First-principles data

compound, space group, theory, remark, result
monoclinic GaAgSr2F8, "C2/m, monoclinic", r²SCAN, -, EFG V_zz (Ag) -16.6 ×10²¹ V/m²; silver electric field gradient (EFG) asymmetry parameter 0.60; EFG V_zz (Sr) -5.93 ×10²¹ V/m²; strontium electric field gradient (EFG) asymmetry parameter 0.51; magnitude of the Sr quadrupole coupling constant 43.7 MHz; highest Sr NQR frequency 7.13 MHz
triclinic C26H20N2O2S4, "P-1, triclinic", r²SCAN+rVV10, -, calculated minimum direct band gap 1.03 eV
monoclinic Li6NClF2, "C2/m, monoclinic", r²SCAN, -, m_e* (⊥ bc) 0.41 m₀; electron effective mass along b 0.58 m₀; effective mass of electrons along the crystallographic c axis 0.73 m₀
orthorhombic C11H21AuCl4N2, "Cmc21, orthorhombic", r²SCAN+rVV10, -, ΔE_hull 132 meV/atom; cohesive energy 4.15 eV/atom; calculated density 2.11 g/cc; spin-orbit-corrected formation energy per atom -0.243 eV/atom
tetragonal Ga8PtZr2, "P4/mmm, tetragonal", r²SCAN, -, volume-normalised absorption cross-section of a small spherical particle in water over 400–700 nm 14 μm²/μm³; volume-normalised absorption cross-section of a small spherical particle in water over 700–1350 nm 3.9 μm²/μm³
KNaAs3, Fmmm, r²SCAN with spin–orbit coupling, -, valence-band spin-splitting energy 0.00 meV; spin-splitting coefficient α_VB 0.00 eV Å; conduction-band spin splitting 0.00 meV; linear spin-splitting coefficient of the conduction band 0.00 eV Å
orthorhombic CuNa2F5, "Imm2, orthorhombic", r²SCAN, -, Bader volume averaged over Na sites 9.1 Å^3; Bader volume averaged over Cu sites 6.8 Å^3; Bader volume averaged over F sites 16.7 Å^3
hexagonal Ti3MnO8, "P63mc, hexagonal", HSE, -, calculated minimum direct band gap 3.57 eV
monoclinic TlBr5, "Cm, monoclinic", r²SCAN, -, r2SCAN E_g w/o SOC 1.71 eV
Rb2Ca(SeO3)2, R-3m, r²SCAN shifted to the HSE06 gap, -, zero-frequency electronic refractive index 1.72; electronic contribution to the dielectric constant 2.98; 589 nm refractive index 1.75; optical birefringence (λ → ∞) 0.132; birefringence Δn at 589 nm 0.143; Abbe number 43
orthorhombic SrLiRb2Cl5, "Cmc21, orthorhombic", r²SCAN with spin–orbit coupling, -, r2SCAN gap with SOC 5.78 eV
tetragonal ScFeBa2AsO3, "P4/nmm, tetragonal", r²SCAN, -, electron occupation of the 5p subshell per barium atom 5.9; occupied Ba 5p band center relative to the valence band maximum -12.99 eV; electron occupation of the 3d subshell per iron atom 6.6; occupied Fe 3d band center relative to the valence band maximum -2.77 eV; electron occupation of the 3d subshell per scandium atom 1.3; occupied Sc 3d band center relative to the valence band maximum -4.03 eV
NbV2Ru, P4/mmm, r²SCAN, -, Bader volume averaged over Nb sites 15.8 Å^3; Bader volume averaged over V sites 10.9 Å^3; Bader volume averaged over Ru sites 19.8 Å^3
tetragonal Fe4Nb4Si7, "I4/mmm, tetragonal", r²SCAN, -, EFG V_zz (Fe) -2.25 ×10²¹ V/m²; iron electric field gradient (EFG) asymmetry parameter 0.57
orthorhombic ZnTi3B4, "Pmmm, orthorhombic", r²SCAN, "metallic, and in good metals electrons carry most of the heat", electronic contribution to the thermal conductivity at 300 K (Wiedemann–Franz law) 43 W m-1 K-1; B/G ratio 1.10; longitudinal speed of sound 9.29 km/s; v_t 5.96 km/s; average sound speed v_avg 6.54 km/s; Debye temperature θ_D 901 K; minimum lattice thermal conductivity 2.5 W m-1 K-1
GdCuO2, R-3m, HSE, -, calculated minimum direct band gap 3.99 eV